First-principles data

| formula | space group | functional | mean electron mass [electron masses] |
|---|---|---|---|
| MgZnO2 | P-6m2 | PBEsol+U | 0.28 |